Calculated properties

formula; case; functional; remark; result
β-Mo2N(001) surface reaction Mo(NH)I3(ad) + H(ad) → Mo(NH)I2(ad) + HI(ad) (Mo/N termination); -; r²SCAN+rVV10//rev-vdW-DF2; "the same calculation in rev-vdW-DF2 missed its lab check; the program warned about an electronic state; close to its periodic image, so may depend on the cell's size; only an estimate, as no saddle converged"; energy barrier measured from the isolated adsorbed reactants 2.48 eV
H atom loss from gaseous AlH2I to form AlHI; -; B2GP-PLYP-D3(BJ)//ωB97X-D3(BJ); not checked against measurements; energy required to break the bond at T = 0 K 3.39 eV
the gas-phase dissociation SeH(tBu) → Se(tBu) + H; -; ωB97M-V//ωB97X-D3(BJ); not checked against measurements; energy required to break the bond at T = 0 K 3.19 eV
cobalt at the Σ5 [001](210) symmetrical tilt grain boundary in fcc rhodium; sitting substitutionally on Rh positions, solute excess counted as 6.19 solute atoms per nm²; r²SCAN + Landauer transport; "this method missed its lab check on pure metals' clean boundaries; what a magnetic solute adds depends strongly on the functional; may not be converged"; "specific resistance of the spin-up channel 1.08 fΩ m²; RA_↓ 1.23 fΩ m²"